LAK predicts that PdCoSi4 [R-3m] (under 10 GPa pressure) has a density of states within about 0.2 eV of the Fermi level of 0.168 states/eV per atom.
PBE gives CdZn3S2Se2 [P3m1] a lattice constant a of 4.017 Å, a lattice constant c of 13.33 Å, a density of 4.731 g/cm³, a mean distance to the nearest neighbour of 2.443 Å, a shortest distance from Cd to its first shell of neighbours of 2.552 Å and a longest distance from Cd to its first shell of neighbours of 2.606 Å.
PBE gives Pb2HfSnO6 [P4/mmm] a mean electron mass of 0.29 m_e.
GFN1-xTB (tight binding) predicts that B3P2N [Cmc21] has a theoretical band gap of 1.97 eV.